Calculated properties

- α-cristobalite SiO₂(101) with 4.9 single Si-OH groups per nm², reaction O-SiPh(OMe)2* + H2O → O-SiPh(OH)(OMe)* + MeOH (co-reactant's ligand exchange; following O-H* + SiPh(OMe)3 → O-SiPh(OMe)2* + MeOH; the grafted Si is bonded to one O of the surface), 1.63 nm² surface cell: rev-vdW-DF2//r2SCAN+rVV10 (remark: r2SCAN+rVV10 missed its lab check on barriers; a higher saddle may lie on the way) transition-state energy relative to the adsorbed state 1.20 eV, apparent barrier referenced to separated reactants 0.48 eV, energy barrier of the reverse surface reaction, from adsorbed products 1.09 eV
- a-Si₃N₄ surface bearing 4.3 NH₂ groups and 4.3 NH groups per nm², reaction N-H* + ZrCp(NMe2)3 → N-Zr(C5H5)(NMe2)2* + HNMe2 (ZrCp(NMe2)3 = (cyclopentadienyl)tris(dimethylamido)zirconium), 1.16 nm² supercell: optB88-vdW//r2SCAN+rVV10 (remark: r2SCAN+rVV10 missed its lab check on barriers; its edge-sharing tetrahedra may be unusually reactive; one patch of a glass that a learned potential made; the slab has a lower form) ΔE‡ (from the adsorbed state) 0.56 eV, transition-state energy referenced to the reactants at infinite separation -0.74 eV